First-principles data

formula & symmetry & system & functional & remark & result \\
\hline
clean (110) facet of Mo & - & reaction [C6H17N2Si]* + HfCl4 → Cl* + [C6H17N2Si]HfCl3* at a full inhibitor layer of bis(dimethylamino)dimethylsilane (bound by SiMe2(NMe2)2 → SiC6H17N2* + ½ H2; 2.0 per nm²), cell footprint 1.54 nm², gas pressure set to 10 Pa & transition-state theory on r²SCAN+rVV10 & not checked against measurements; an unconfirmed saddle; the product can fall back, so it assumes a further step that takes 1 s; with estimated vibrations & log10 of the net rate per site in s⁻¹, ignoring competing reactions (150 °C) -4.2; log10 of the net rate per site in s⁻¹, ignoring competing reactions (250 °C) -4.8; log10 of the net rate per site in s⁻¹, ignoring competing reactions (350 °C) -6.1 \\
SiH2(NHtBu)2 adsorbed on amorphous InGaZnO4 with 6.9 OH per nm² & - & coverage 0.43 per nm², intact & r²SCAN+rVV10 & one small patch, and a learned potential made the glass; the surface is metastable, as it has a lower form; a bond of the surface opens & deformation energy of the surface 2.14 eV; deformation energy of the adsorbate 2.48 eV; interaction energy of the deformed adsorbate and surface -6.31 eV; nonlocal dispersion term of the adsorption energy -0.62 eV \\
alpha-Al₂O₃ & R3̄c & As replacing Al, neutral defect, directionally averaged & PBEsol (partly with r²SCAN force constants) + T-matrix and Boltzmann transport & the same calculation in r2SCAN missed its lab check & threshold defect concentration (lowering the lattice thermal conductivity at 300 K by 10%) 2.9e+19 cm⁻³; threshold defect concentration (lowering the lattice thermal conductivity at 300 K by 50%) 5.4e+20 cm⁻³ \\
TiO₂ (anatase, 8 f.u. cell, 3 Sn in place of Ti) & - & one SQS supercell relaxed to zero stress, P2 symmetry, parent anatase axes, a ≤ b, clamped single-domain response at 0 K & GGA-PBEsol & the same calculation in r2SCAN+rVV10 missed its lab check & permittivity between fields of ±1 MV/cm (along b) 46.0; polarization induced by 1 MV/cm (along b, in the stiffer sense) 3.91 μC/cm²; energy density stored at 1 MV/cm (along b, in the stiffer sense) 1.85 J/cm³; polarization induced by 1 MV/cm (along b, in the softer sense) 4.05 μC/cm²; energy density stored at 1 MV/cm (along b, in the softer sense) 1.91 J/cm³ \\
decomposition of adsorbed CHCHCHCHC to adsorbed CHCHCHC and adsorbed CH on the Rh(111) surface & - & - & harmonic transition-state theory on r²SCAN+rVV10//rev-vdW-DF2 & the same calculation in rev-vdW-DF2 missed its lab check on barriers; the slab's lower magnetic state isn't used & log10 of the forward rate constant in s⁻¹ (200 °C) 1.2; log10 of the forward rate constant in s⁻¹ (300 °C) 3.3; log10 of the forward rate constant in s⁻¹ (400 °C) 4.8; log10 of the backward rate constant in s⁻¹ (300 °C, per site at unit coverages) 1.9 \\
removal of one iodine atom from an isolated YI₂(OH) molecule to leave YI(OH) & - & - & r²SCAN-D4//ωB97X-D3(BJ) & not checked against measurements & bond dissociation energy at 0 K 3.92 eV \\
an extra Na atom in amorphous WO3 & - & Fermi level at mid-gap & DD-PBE0 on r²SCAN geometries & not checked against measurements; a learned potential made the glass & most stable charge state 1 e \\
Si₀.₅Ge₀.₅(100)(2×1) at 1 ML Cl coverage (one Cl on each dimer atom) & - & Si2H6 adsorbed, 1.22 nm² of surface per supercell & r²SCAN+rVV10 & a lower, reacted state exists; one random arrangement of the alloy & change in the cell's dipole moment on adsorption (positive if its positive end points outward) -0.03 e Å; zero-point correction to the adsorption energy 0.02 eV; harmonic entropy of adsorption (250 °C, 1 bar) -124 J/(mol K) \\
amorphous phase of In-Ga-Zn-O with 1:1:2 cation stoichiometry & - & Zn atom (bonded to 3 O; to 4 O without the defect; 3.17 Å from the defect) at interstitial H (charge -1; as a hydroxyl; nearest metals Zn at 2.5 Å, Zn at 2.5 Å, Zn at 2.6 Å, Ga at 2.7 Å and In at 2.8 Å) & r²SCAN & not checked against measurements; a learned potential made the glass; metals trap two of the electrons, and in HSE06 such forms are almost never as stable as charge +1; includes a lasting rearrangement of the glass; without the cell's charged background, about 0.2 eV higher per unit of positive charge; with the core hole its sign may differ & initial-state Zn 1s binding-energy shift (relative to its element's mean in the defect-free film) 0.36 eV; initial-state Zn 1s binding-energy shift (relative to the same atom without the defect) 0.89 eV \\
amorphous In-Ga-Zn oxide (In:Ga:Zn = 3:1:2) & - & O atom (bonded to 1 In and 3 Zn at 1.95 to 2.39 Å), defect-free, quenched sample 1 & r²SCAN with semicore states & such values missed their lab check; a learned potential made the glass; the sign means little, as η is near 1 & quadrupole coupling C_Q of ¹⁷O 3.02 MHz \\
clean (101̄0)-oriented GaN surface & - & reaction NH3(g) → NH2* + H* (dissociative adsorption; NH2 goes to the Al atom and H to the N atom) at two bonded surface atoms (bare Al and bare N), slab model with a 1.32 nm² lateral cell & r²SCAN+rVV10 & - & zero-point correction to the activation barrier (from the adsorbed state) -0.15 eV; zero-point correction to the transition-state energy (relative to the separated reactants) -0.03 eV; zero-point correction to the adsorption energy before reaction 0.12 eV \\
beta-Si3N4 & P63/m & O on N's site next to a vacancy of Si, charge -3, Cs symmetry, atom: the defect's O, with 2 Si as neighbours & r²SCAN & further local modes may be missing & bond angle Si-O-Si 133 degrees \\
hydroxylated (1̄11) surface of monoclinic ZrO₂, with 4.5 bridging OH groups per nm² & - & reaction [C6H6N]* + Ru(tmm)(CO)3 → [C6H6N]Ru(tmm)(CO)2* + CO (Ru(tmm)(CO)3 = tricarbonyl(trimethylenemethane)ruthenium) at a full inhibitor layer of aniline (bound by aniline + OH* → C6H6N* + H2O; 2.3 per nm²), 1.33 nm² of surface per supercell & r²SCAN+rVV10 & an unconfirmed saddle & Bader charge of the reacting N atom at the transition state -1.25 e; Bader charge of the reacting Ru atom at the transition state 0.85 e; Bader charge of the reacting C atom at the transition state 1.13 e \\
removal of one oxygen atom from an isolated ReO₂F molecule to leave ReOF & - & - & r²SCAN-D4//ωB97X-D3(BJ) & not checked against measurements & bond dissociation energy at 0 K 7.14 eV \\
free-standing 2H-MoTe₂ monolayer with Pd at the Mo site & - & - & HSE & such sites, shapes and spins missed their lab check & distance from the Pd atom to its nearest neighbour, Te (charge -2) 2.58 Å; Bader charge of the Pd atom (charge -2) -0.28 e \\
hydroxylated monoclinic HfO2(-111), with 2.3 terminal OH and 2.3 bridging OH per nm² & - & surface O atom (bonded to H and Hf, and to Ru of the adsorbate; accepting an H bond from O; 0.1 Å above the adsorbate-free surface's top heavy atom) beside intact adsorbed RuO4, coverage 0.76 per nm² & r²SCAN on r²SCAN+rVV10 geometries & - & Bader charge of O (ground state) -1.26 e; Bader charge of O (with the core hole, counting its charge) -0.84 e \\